[r2SCAN-D4//ωB97X-D3(BJ)] the gas-phase ion-pair formation e⁻ + TiCl3(OAc) → TiCl3⁻ + OAc⁺ (rearranged) + e⁻ (remark: not checked against measurements): thermochemical threshold at 0 K = 10.23 eV
[PBE0-D3(BJ)//ωB97X-D3(BJ)] the gas-phase ion-pair formation e⁻ + YCl3(OMe2) → YCl2(OMe2)⁺ + Cl⁻ + e⁻ (remark: not checked against measurements): thermochemical threshold at 0 K = 7.46 eV